Computed values

Task: estimate the RPBE result for the (110) surface of AlSb (F-43m) (8.8 Å film).
Answer: valence band maximum below the vacuum level 4.8 eV
Measurements on it find an ionisation energy of 5.22 eV (single crystal, (110) face, 2e+17 carriers per cm³, 300 K, p-type, photoemission threshold).

Task: estimate the r²SCAN+D4 result for the (10-10) surface of 2H-SiC (P63mc) (8.0 Å film, hydrogen-capped).
Answer: valence band maximum below the vacuum level 5.2 eV

Q: What does HSE06@PBE give for a freestanding sheet of In$_{2}$SeS (R3m) (number of layers: 1) (remark: doubtful)?
A: The valence band maximum below the vacuum level is 6.8 eV.

Q: What does PBE give for the (100) surface of GeSi2 (I-4m2) (7.9 Å film, hydrogen-capped)?
A: The valence band maximum below the vacuum level is 4.7 eV.